Calculations on cubic Sn$_{17}$Ge$_{6}$ (I-43m, cubic) (temperature: 300, bands: hse06, carriers: holes, doping: 19) with AMSET without the carriers' screening of phonons (r²SCAN's bands fitted to HSE06's, with spin-orbit coupling) yield an inverse hole lifetime due to polar phonons in the impurity-free crystal at 300 K of 1.8 per ps and a Seebeck coefficient calculated with AMSET at 300 K and a hole concentration of 10¹⁹ cm⁻³ of 393 μV K⁻¹.
With AMSET without the carriers' screening of phonons (r²SCAN's bands fitted to HSE06's, with spin-orbit coupling), we obtain for monoclinic Te$_{2}$Se (P2/c, monoclinic) (temperature: 300, bands: hse06, carriers: holes, doping: 19) an inverse hole lifetime due to polar phonons in the impurity-free crystal at 300 K of 16.4 per ps and a Seebeck coefficient calculated with AMSET at 300 K and a hole concentration of 10¹⁹ cm⁻³ of 364 μV K⁻¹.
Calculations on rhombohedral LiTaN$_{2}$ (R-3m, rhombohedral) (temperature: 300, carriers: holes, doping: 19) with r2SCAN yield an inverse hole lifetime due to polar phonons in the impurity-free crystal at 300 K of 23.4 per ps, a hole deformation potential of 2.7 eV and a high-frequency dielectric constant used as input to AMSET of 8.6.